Simulation summary

At the hybrid DFT (HSE06) level, W replacing Hf (WHf) in m-hafnium oxide (overall spin moment 2 μB when the defect charge is 0, 3 μB when it is -1) shows a trap level E$_t$ − E$_v$ (0/1−) of 4.92 eV and a trap depth E$_c$ − E$_t$ (0/1−) of 0.80 eV.
According to RPBE on rescaled r2SCAN geometries, H at a vacancy trap on the C sublattice of zirconium carbide (ZrC) (Fm$\bar{3}$m, #225) (H in 6-fold Zr coordination) (remark: not checked against measurements) has an interstitial H–vacancy binding energy without zero-point correction (positive = attractive) of 1.58 eV and a H–vacancy binding energy (relative to interstitial H, positive for attraction, with r2SCAN ZPE correction) of 1.74 eV.
According to harmonic transition-state theory on rev-vdW-DF2, CH$_3$CHCH* decomposition to CH$_3$CCH* + H* over Mo/N-terminated β-Mo$_2$N(001) (remark: this method missed its lab check on barriers) has a 200 °C forward rate constant, log10(k/s⁻¹) of 10.7, a 300 °C forward rate constant, log10(k/s⁻¹) of 11.1, a 400 °C forward rate constant, log10(k/s⁻¹) of 11.5 and a log10 of the reverse rate constant in s⁻¹ at 300 °C, per site at unit coverages of 8.5.
At the scalar-relativistic ωB97M-V level, a pair of neutral F and Ni atoms in vacuum (lowest-lying state found, measured from the free-atom dissociation limit) (remark: not checked against measurements) shows an interatomic potential energy U(r) at r = 0.4 Å of 968.0 eV, an interatomic potential energy U(r) at r = 0.45 Å of 671.3 eV, an interatomic potential energy U(r) at r = 0.5 Å of 475.4 eV, an interatomic potential energy U(r) at r = 0.6 Å of 254.2 eV, an interatomic potential energy U(r) at r = 0.7 Å of 145.4 eV and an interatomic potential energy U(r) at r = 0.8 Å of 86.32 eV.
According to rev-vdW-DF2//r2SCAN+rVV10, the reaction SiH2Cl2(g) → SiHCl2* + H* (dissociative adsorption) at the two atoms of one dimer (bare Ge and bare Ge) on unpassivated, adsorbate-free Si(001) surface, 2×1 (in-plane supercell area 2.36 nm²) (remark: not checked against measurements) has an E$_{ads}$ before reaction (negative = bound) of -0.43 eV and an energy of the product relative to the separated reactants of -1.44 eV.
According to rev-vdW-DF2//r2SCAN+rVV10, the reaction SiH4(g) → SiH3* + H* (dissociative adsorption; SiH3 goes to the N atom and H to the Al atom) at two bonded surface atoms (bare Al and bare N) on bare AlN(10$\bar{1}$0) (in-plane supercell area 1.23 nm²) (remark: r2SCAN+rVV10 missed its lab check on barriers) has an energy barrier measured from the adsorbed state of 0.06 eV, a ΔE‡ measured from the infinitely separated reactants of -0.41 eV and an energy barrier of the reverse step of 1.96 eV.
At the r2SCAN+rVV10 level, an N atom (in C7H11HfN; bonded to 2 C and Hf; accepting an H bond from O) of the adsorbed product of the step O-Hf(C5H5)(NMe2)2* + H → O-Hf(C5H5)(NMe2)* + HNMe2 (earlier: HfCp(NMe2)3 binds at O-H and loses NMe2 as HNMe2) on α-cristobalite SiO2(101) with 4.9 single silanols per nm² (coverage 0.61 per nm²) (remark: the product may have lower forms) shows a shortest N–C bond length of 1.46 Å, a length of the longest nitrogen–carbon bond of 1.47 Å, a N–Hf bond length of 2.15 Å, a H···A distance as acceptor A in O–H···A of 1.63 Å and a Δz above the uppermost heavy atom of the adsorbate-free surface of 1.6 Å.
According to ωB97M-V/C-PCM//B3LYP-D4, the oxidation of the Ge-H bond in the SiGe cluster model Ge(SiH$_3$)$_3$-H by aqueous peracetic acid (etchant conc. 1 M, single-step oxidation, 3 added explicit H₂O) (remark: this method missed its lab check; the change with temperature is unreliable; B3LYP-D4 and ωB97M-V disagree, so the saddle may be misplaced; probably too high, as this functional overestimates saddles with a long O-O bond; ωB97M-V's barriers for Ge and SiGe are far above those from measured etch rates) has a decadic logarithm of the Eyring–Polanyi rate per bond in s⁻¹ at 80 °C with etchant at 1 mol dm⁻³ of -9.0.
According to r2SCAN+rVV10//rev-vdW-DF2, the reaction Rh(CH2CHCH2)* + O* → Rh* + CH2CH(CH2)O* on Rh(211) (remark: the same calculation in rev-vdW-DF2 missed its lab check; the slab's lower magnetic state isn't used) has a transition-state energy relative to the separately adsorbed reactants of 2.02 eV.
At the RPBE//r2SCAN+rVV10 level, the ligand transfer F* + Hhfac → hfac* + HF, which hands hfac to a top Zn atom (originally bonded to 5 F) on ZnF$_2$(110) (1.65 nm² slab cell) (remark: not checked against measurements) shows an E$_{ads}$ before reaction (negative = bound) of 0.42 eV and a net reaction energy including product desorption, relative to the separated reactants, for the lowest-energy surface form found of 0.85 eV.
According to r2SCAN+rVV10, a parallel bilayer of PtS2 on HfS2 with its upper layer shifted 1/6 of the cell's long diagonal from AbC CaB stacking (sites lettered from the bottom, anions in capitals, strained to a common lattice, AbC AbC is at 1/3) (remark: not checked against measurements) has an energy difference ΔE from the AbC AbC configuration of 57.04 meV per unit cell, an interlayer spacing d (between the facing atomic planes) of 3.364 Å and a ΔV (top vacuum − bottom vacuum) of 27.9 mV.
According to r2SCAN+rVV10, ethanethiol inhibitor adsorbed on uncovered Pd(111) (molecular adsorption, coverage 0.95 nm⁻²) has a length of the shortest adsorbate-to-surface S-Pd bond of 2.27 Å, a largest change in d(S–C) from the free to the adsorbed molecule of 0.017 Å and a largest change in d(S–H) from the free to the adsorbed molecule of 0.013 Å.
At the PBE0-D3(BJ)//ωB97X-D3(BJ) level, the gas-phase dissociative electron attachment e⁻ + SiH2Me → SiH2 + CH3⁻ (remark: not checked against measurements) shows a thermodynamic threshold (T = 0 K) of 3.00 eV.
At the r2SCAN+rVV10 level, the band of the Si-H stretch of SiH bonded to three Si (3 modes per cell) at the reacting site after the step N-H* + HfCl4 → N-HfCl3* + HCl on Si(100)-2×1 saturated with one NH$_2$ and one H per dimer (NH$_2$ groups aligned on one side of the row) (1.2 nm² per periodic cell) (remark: not checked against measurements; this method's intensities are noisy on Si and Ge, and weak ones by twofold or more; the product may have lower forms) shows a per-cell infrared absorption intensity for light polarized normal to the surface of 28 km/mol.
According to HSE06 ΔSCF, an O atom (bonded to 2 Si at 1.62 Å with an angle of 127°; 2.7 Å into the amorphous SiO2 from the SiO2/HfO2 interface nearest the channel's lower face) in a stack of HfO$_2$/nitrided SiO$_2$/Si(001) (remark: atoms' shifts narrowly missed their lab check; one small model of the interface) has an O 1s core-electron binding-energy shift ΔE$_b$ against the interior average of the amorphous SiO$_2$ on the top face of the channel of 0.63 eV.
According to ωB97M-V/SMD//B3LYP-D4 with 12 explicit outer waters, the reaction [SbCl$_3$(OH)]⁻ + H$_2$O ⇌ [SbCl$_3$(OH)$_2$]²⁻ + H⁺ in aqueous solution (remark: this method missed its lab check; the method's mean absolute error on like measurements is 1.6 log units; a species often fell apart among outer waters) has a pKa value at 25 °C of 1.2 and a standard reaction Gibbs energy at 25 °C of 6.9 kJ mol⁻¹.
At the HSE06 on r2SCAN geometries level, the CTB on (111) in zinc selenide (ZnSe) (F$\bar{4}$3m, #216) (rotation twin, repeat distance 36 Å along the normal) (remark: not checked against measurements) shows a calculated band gap of the unfaulted crystal of 2.420 eV.
According to r2SCAN+rVV10, the reaction Ti(NMe2)4 → C8H23N4Ti* + H* (by C-H scission; Ti(NMe2)4 = tetrakis(dimethylamido)titanium) at a full inhibitor layer of aniline (bound by aniline → C6H6N* + ½ H2; 1.9 per nm²) on clean ruthenium (0001) surface (in-plane cell area 1.57 nm²) (remark: not checked against measurements) has a transition-state level, with the zero of energy at the separated reactants of -0.33 eV, a reaction barrier from the adsorbed state of 0.66 eV, a ΔE‡ shift of the TS level by the inhibitor (inhibited − uninhibited, best site on each) of 3.02 eV and a final-state energy with products adsorbed, relative to reactants at infinite separation of -1.16 eV.
According to hybrid DFT (HSE06), the complex formed by a missing N atom and an interstitial H atom ($\mathrm{V_{N}}$–$\mathrm{H_{i}}$) in β-silicon nitride (charge -3, spin 1/2, on the N site with 3 Si at a mean 1.74 Å, about Cs symmetry, nucleus: H with 1 Si at 1.57 Å, part of the defect, 1.57 Å from the atom with the most spin) has a ¹H principal hyperfine coupling constant (smallest in magnitude) of -5.23 MHz, an intermediate-magnitude principal value of the ¹H hyperfine tensor of -12.4 MHz and a ¹H HFC A$_{zz}$ (principal value of largest magnitude) of -18.2 MHz.
According to rev-vdW-DF2, Cu(hfac)2 adsorbed on Al-terminated θ-CuAl2(001) (hfac: hexafluoroacetylacetonate) has a ΔZPE of adsorption of -0.1 eV, a q$_{ads}$ (Bader) of -4.99 e, a ΔΦ (after minus before adsorption) at one adsorbate per 1.83 nm² of 0.68 eV and an upper end of the adsorbate's harmonic vibrational spectrum of 3100 cm⁻¹.
According to scalar-relativistic r2SCAN, a pair of neutral Fe and Cu atoms in vacuum (lowest-lying state found, measured from the free-atom dissociation limit) (remark: not checked against measurements) has an interatomic potential energy U(r) at r = 1.2 Å of 28.68 eV, an interatomic potential energy U(r) at r = 1.3 Å of 17.68 eV, an interatomic potential energy U(r) at r = 1.4 Å of 10.35 eV, an interatomic potential energy U(r) at r = 1.5 Å of 5.783 eV, an interatomic potential energy U(r) at r = 1.6 Å of 2.878 eV and an interatomic potential energy U(r) at r = 1.8 Å of -0.178 eV.
According to PBE0-D3(BJ), the gas-phase reaction Co(hfac)2 + H2O → Co(OH)(hfac) + Hhfac (hfac: hexafluoroacetylacetonato) (remark: not checked against measurements) has a reaction enthalpy ΔH$_r$ at T = 298 K of 134.9 kJ mol⁻¹ and a ΔS$_{rxn}$ at 298 K and 1 bar of 69 J/(mol K).
According to ωB97M-V//r2SCAN+rVV10, the reaction Zr(Me2amd)* + 3 F* → ZrF3(Me2amd)(g) (Me2amd = N,N'-dimethylacetamidinate) at the added Zr atom (originally bonded to 6 F) on (100) surface of β-ZrF$_4$ with one ZrF$_4$ unit added (1.54 nm² slab cell) (remark: not checked against measurements) has an etch product desorption energy of 2.83 eV.
At the r2SCAN+rVV10 level, wurtzite Al0.75Sc0.25N with B on 8.33% of the cation sites ((0001) film at -3% biaxial strain, one quasi-random Al32Sc12B4N48 cell, single domain) (remark: not checked against measurements) shows a piezoelectric coefficient e$_{33}$ of 1.48 C m⁻², a piezoelectric coefficient e$_{31}$ of -0.67 C m⁻², a piezoelectric coefficient e$_{15}$ of -0.55 C m⁻² and a substrate-clamped piezoelectric coefficient (e$_{31}$,f) of -1.28 C m⁻².
According to r2SCAN + SOC, IrCuAl$_2$ (Cmme, #67) (r²SCAN meta-GGA geometry, axes labelled b, c, a from longest to shortest) has a ρλ along the a axis at constant λ of 56.3 ×10⁻¹⁶ Ω m², a ρλ along the b axis at constant λ of 67.3 ×10⁻¹⁶ Ω m², a c-axis ρ₀λ figure of merit in the constant-mean-free-path approximation of 129 ×10⁻¹⁶ Ω m² and a constant-mean-free-path ρλ (harmonic mean over the three principal axes) of 74.3 ×10⁻¹⁶ Ω m².
At the r2SCAN with semicore states level, a Zn atom (bonded to 4 O at 1.89 to 2.04 Å) in amorphous InGaZnO4 (cooled at 3 K/ps) (defect-free, quenched sample 5) (remark: such values missed their lab check; a learned potential made the glass) shows a zinc-67 quadrupolar coupling C_Q of 18.6 MHz.
According to ωB97M-V//ωB97X-D3(BJ), anion dissociation (GeF$_3$Cl⁻ → GeF$_2$Cl + F⁻, gas phase) (remark: not checked against measurements) has a D(0 K) of 3.56 eV.
According to PBE0-D3(BJ)/SMD//B3LYP-D4, the Si–N bond-breaking reaction between H$_2$SO$_4$ and Si(NHSiH$_3$)$_3$-NH$_2$ (silicon nitride in the cluster approximation) under aqueous conditions (associative route in 1 M pre-associated etchant with 3 extra explicit solvent waters) (remark: this method missed its lab check; ωB97M-V's Si-N barriers are far below those from measured etch rates) has a ΔG‡ at 25 °C (maximum rise in G from the reactants or any prior minimum) of 34.2 kJ mol⁻¹ and a log10 of the Eyring rate constant per bond (s⁻¹) at 25 °C and 1 M preassociated etchant of 6.8.
According to transition-state theory on r2SCAN+rVV10, the reaction C3H7O* + H2 → iPrOH + H* at a full inhibitor layer of isopropanol (bound by iPrOH + OH* → C3H7O* + H2O; 3.6 per nm²) on amorphous Al$_2$O$_3$ with 7.2×10¹⁴ OH/cm² (A = 1.11 nm², P = 10 Pa) (remark: this method missed its lab check on layers' densities and losses; one patch of a glass that a learned potential made; the slab has a lower form) has a common logarithm of the net per-site reaction rate in s⁻¹ at 150 °C, competition from other reactions ignored of -21.4, a common logarithm of the net per-site reaction rate in s⁻¹ at 250 °C, competition from other reactions ignored of -15.8, a common logarithm of the net per-site reaction rate in s⁻¹ at 350 °C, competition from other reactions ignored of -12.1 and a common logarithm of the net per-site reaction rate in s⁻¹ at 450 °C, competition from other reactions ignored of -9.4.
According to r2SCAN+rVV10, P42/nmc-phase Hf$_{0.5}$Zr$_{0.5}$O$_2$ whose cation sites are 12.5% La and whose O sites are 3.12% vacant, the vacancies compensating the dopant (in-plane cell vectors of the polar phase's (001) plane scaled by +2% biaxial strain, own orientation of lowest energy, one special quasi-random Hf$_{14}$Zr$_{14}$La$_4$O$_{62}$ cell) (remark: not checked against measurements; the tetragonal cell is distorted, and is tetragonal only on average) has a shortest cell edge in the pseudocubic setting of 5.096 Å, a middle pseudocubic lattice parameter of 5.214 Å and a longest pseudocubic lattice constant of 5.393 Å.
According to optB88-vdW//PBE0-D3(BJ), the gas-phase reaction CH3CHCCCH2 → CH2CHCCCH2 + H has a reaction enthalpy Δ$_r$H at T = 298 K of 320.7 kJ mol⁻¹.
According to DFT (r2SCAN), YNi4Si (Cmmm) (with the a axis shorter than b) (remark: not checked against measurements) has a ballistic conductance per unit area across the (001) plane of 0.680 ×10¹⁵ S/m², a ballistic conductance per unit area across the (100) plane of 0.581 ×10¹⁵ S/m², a ballistic conductance per unit area across the (010) plane of 0.728 ×10¹⁵ S/m², a ballistic conductance per unit area across the (110) plane of 0.611 ×10¹⁵ S/m², a ballistic conductance per unit area across the (101) plane of 0.645 ×10¹⁵ S/m² and a ballistic conductance per unit area across the (011) plane of 0.717 ×10¹⁵ S/m².